Calculated properties

r2SCAN gives NiY2P (Amm2) a shear modulus of 55.1 GPa, a Young's modulus of 138 GPa, a Poisson ratio of 0.25, a hydrostatic bulk modulus of 93.7 GPa and a universal anisotropy index of 0.21.

r2SCAN predicts that Ca2RuCu3Ge4 (P-4m2) has a shear modulus of 40.3 GPa, a Young's modulus of 106 GPa and a universal anisotropy index of 0.18.